Br₃Cd₃Sb (space group Pm-3m), -3.6% biaxial strain in the (111) plane / HSE06 / theoretical bandgap energy: 0.00 eV
CuIn₉Ni₅ (space group P31m) / r2SCAN+rVV10 / theoretical bandgap energy: 0.00 eV
Li5NBr2 (space group Immm), -1.5% biaxial strain in the (001) plane / LDA / theoretical bandgap energy: 2.20 eV
BaFInSi (space group P4/nmm) / PBEsol / theoretical bandgap energy: 0.00 eV
ordered BCl₀.₅Br₂.₅ (space group Pm) / evGW0@r2SCAN / theoretical bandgap energy: 7.27 eV
AlCa₂Pt₂ (space group Immm), +1.5% uniaxial strain along [001], other dimensions held / LDA / theoretical bandgap energy: 0.00 eV
Sn2STe3 (space group P-3m1) / HSE06 / theoretical bandgap energy: 0.00 eV
AlGa₂P₃ (space group Cm), at 4 GPa / HSE06@PBE / theoretical bandgap energy: 2.20 eV